Computed values

formula  case  functional  remark  result
amorphous In-Ga-Zn-O (In:Ga:Zn = 3:2:1)  O atom (bonded to 2 Ga and 2 Zn; 3.96 Å from the defect) at interstitial H (charge +1; as a hydroxyl; nearest metals In at 2.5 Å, Zn at 2.5 Å, Zn at 2.8 Å, In at 2.9 Å and In at 3.0 Å)  LAK on r2SCAN geometries  such values missed their lab check; a learned potential made the glass  C_Q (e²qQ/h) of ¹⁷O 3.05 MHz
gaseous POBr3  name: tribromooxophosphorus  G0W0@ωB97X-D3(BJ)//ωB97X-D3(BJ)  -  binding energy of occupied level 1 counted down from the HOMO, degenerate levels counted once 11.2 eV; binding energy of occupied level 2 counted down from the HOMO, degenerate levels counted once 11.2 eV; binding energy of occupied level 3 counted down from the HOMO, degenerate levels counted once 11.9 eV; binding energy of occupied level 4 counted down from the HOMO, degenerate levels counted once 12.6 eV; binding energy of occupied level 5 counted down from the HOMO, degenerate levels counted once 14.8 eV; binding energy of occupied level 6 counted down from the HOMO, degenerate levels counted once 15.5 eV
substrate-free cubic CeO₂ film (Fm-3m fluorite phase, (100) orientation, 6 cation layers)  2 N substituted for 3 O, 1× per 29 Å² surface cell on each side  PBEsol on r2SCAN+rVV10 geometries  not checked against measurements  E_surf (mean of both faces, relative to the crystal and free NH3 and H2O at 0 K) 4.1 J m⁻²; energy relative to the bulk cubic (fluorite, Fm-3m) phase and free NH3 and H2O at 0 K 1246.5 meV per cation; reaction energy per 3 O replaced by 2 N in the bare film, consuming NH₃ and releasing H₂O (negative if favorable) 4.467 eV; magnitude of the vacuum-level offset between the two faces 0.00 eV
SiH3(NMe2) adsorbed on α-cristobalite SiO2(101) with 4.9 Cl per nm²  coverage 0.61 × 10¹⁴ cm⁻², molecular state  r2SCAN+rVV10  -  net Bader charge of the adsorbate 0.01 e; ΔE_vac on adsorption -0.11 eV